First-principles data

ScNiB2 (Cmcm); r2SCAN meta-GGA; bulk modulus 206 GPa
Zn4PSeSBr (I-4); HSE06 hybrid DFT; calculated direct gap E_g^dir 2.74 eV; calculated SOC-corrected band gap 2.67 eV
Cs2GeO4Pd (P4_2/m); HSE06 hybrid DFT; calculated E_g 1.9 eV
Ag2CdSnS4 (I-4), (100) surface; the study of adsorption in HSE06+D4 (starting from r2SCAN+rVV10's structures); energy change on oxygen adsorption using the HSE06 hybrid functional with Grimme's D4 dispersion 1.93 eV; energy change on sulfur adsorption using the HSE06 hybrid functional with Grimme's D4 dispersion -0.05 eV; E_ads(O) − E_ads(S) (HSE06+D4) 1.98 eV